Simulation summary

[r2SCAN] AuEuIn2 in Cmcm: on-site magnetic moment m_Eu = 6.85 μB